{"compound": "CsSc17Hf5Se24S12", "space_group": "P1", "method": "r²SCAN+rVV10", "magnetic moment per atom [μB per atom]": 0.0}
{"compound": "tetragonal LiSn2Te3", "space_group": "P4/mmm, tetragonal", "method": "r2SCAN meta-GGA", "magnetic moment per atom [μB per atom]": 0.0}
{"compound": "Hf2Ge2SbTe", "space_group": "P4/nmm", "method": "r²SCAN+rVV10", "magnetic moment per atom [μB per atom]": 0.0}
{"compound": "Rh5Cd2SiB2", "space_group": "Pmc21", "method": "r2SCAN meta-GGA", "magnetic moment per atom [μB per atom]": 0.0}
{"compound": "tetragonal BaLa2ZnO5", "space_group": "I4/mcm, tetragonal", "method": "HSE06 hybrid DFT", "magnetic moment per atom [μB per atom]": 0.0}
{"compound": "tetragonal CsSr3Nb4O13", "space_group": "P4/mmm, tetragonal", "method": "r2SCAN meta-GGA", "magnetic moment per atom [μB per atom]": 0.0}
{"compound": "Li3SeF", "space_group": "Pm-3m", "method": "r2SCAN meta-GGA", "magnetic moment per atom [μB per atom]": 0.0}
{"compound": "orthorhombic GeTeSe", "space_group": "I2_12_12_1, orthorhombic", "method": "r²SCAN+rVV10", "magnetic moment per atom [μB per atom]": 0.0}
{"compound": "rhombohedral Ba2As", "space_group": "R-3m, rhombohedral", "method": "r²SCAN+rVV10", "remark": "the magnetic order is undecided", "magnetic moment per atom [μB per atom]": 0.3}
{"compound": "triclinic LiGdHg6Cd4Te4Se8", "space_group": "P1, triclinic", "method": "r²SCAN+rVV10", "remark": "the magnetic order is undecided", "magnetic moment per atom [μB per atom]": 0.3}
{"compound": "monoclinic HfTaSe4", "space_group": "P2/m, monoclinic", "method": "r²SCAN+rVV10", "magnetic moment per atom [μB per atom]": 0.0}
{"compound": "triclinic Hf7OsO16", "space_group": "P1, triclinic", "method": "r2SCAN meta-GGA", "magnetic moment per atom [μB per atom]": 0.0}
{"compound": "triclinic LiAlSn2F12", "space_group": "P-1, triclinic", "method": "r2SCAN meta-GGA", "magnetic moment per atom [μB per atom]": 0.0}
{"compound": "CuSnSi3As3", "space_group": "Cm", "method": "r2SCAN meta-GGA", "magnetic moment per atom [μB per atom]": 0.0}
{"compound": "tetragonal LiCaCd(BF4)F4", "space_group": "I-4m2, tetragonal", "method": "r2SCAN meta-GGA", "magnetic moment per atom [μB per atom]": 0.0}
{"compound": "AgCdVO4", "space_group": "Pnma", "method": "r2SCAN meta-GGA", "magnetic moment per atom [μB per atom]": 0.0}
{"compound": "rhombohedral YSbSe2", "space_group": "R-3m, rhombohedral", "method": "r²SCAN+rVV10", "magnetic moment per atom [μB per atom]": 0.0}
{"compound": "Pr2CCl2", "space_group": "R-3m", "method": "r²SCAN+rVV10", "remark": "4f moments left out", "magnetic moment per atom [μB per atom]": 0.0}
{"compound": "monoclinic Ti7C6N", "space_group": "C2/m, monoclinic", "method": "r2SCAN meta-GGA", "magnetic moment per atom [μB per atom]": 0.0}
{"compound": "triclinic K7NaSr8PbSn7HCl38F", "space_group": "P1, triclinic", "method": "r²SCAN+rVV10", "magnetic moment per atom [μB per atom]": 0.0}
{"compound": "hexagonal Tl2Ta3HS6", "space_group": "P6_3/mcm, hexagonal", "method": "r2SCAN meta-GGA", "magnetic moment per atom [μB per atom]": 0.0}
{"compound": "trigonal Ba2Y9B12", "space_group": "P321, trigonal", "method": "r²SCAN+rVV10", "remark": "the magnetic order is undecided", "magnetic moment per atom [μB per atom]": 0.1}
{"compound": "triclinic K7Ga9S16", "space_group": "P1, triclinic", "method": "r²SCAN+rVV10", "magnetic moment per atom [μB per atom]": 0.0}
{"compound": "La2CoO4", "space_group": "I4/mmm", "method": "HSE06 hybrid DFT", "magnetic moment per atom [μB per atom]": 0.0}
{"compound": "rhombohedral ordered Hf0.5Ti0.5C", "space_group": "R-3m, rhombohedral", "method": "GGA-PBEsol", "magnetic moment per atom [μB per atom]": 0.0}
{"compound": "triclinic Hf2Ta4Rh7GeSb5Te", "space_group": "P1, triclinic", "method": "r2SCAN meta-GGA", "magnetic moment per atom [μB per atom]": 0.0}
{"compound": "tetragonal CsTi2As2O", "space_group": "P4/mmm, tetragonal", "method": "r2SCAN meta-GGA", "remark": "the magnetic order is undecided", "magnetic moment per atom [μB per atom]": 0.1}
{"compound": "trigonal SnV2Br6", "space_group": "P312, trigonal", "method": "r²SCAN+rVV10", "magnetic moment per atom [μB per atom]": 0.0}
{"compound": "orthorhombic Fe2PN3", "space_group": "Cmc2_1, orthorhombic", "method": "r2SCAN meta-GGA", "magnetic moment per atom [μB per atom]": 0.0}
{"compound": "tetragonal NaY3Sc4Si3Te", "space_group": "P4/nmm, tetragonal", "method": "r2SCAN meta-GGA", "remark": "the magnetic order is undecided", "magnetic moment per atom [μB per atom]": 0.3}
{"compound": "monoclinic Sr7Ag7CuCd(AsO4)8", "space_group": "Cm, monoclinic", "method": "r²SCANh", "magnetic moment per atom [μB per atom]": 0.0}
{"compound": "1T-PtS2", "space_group": "P-3m1, trigonal", "method": "r²SCAN+rVV10", "magnetic moment per atom [μB per atom]": 0.0}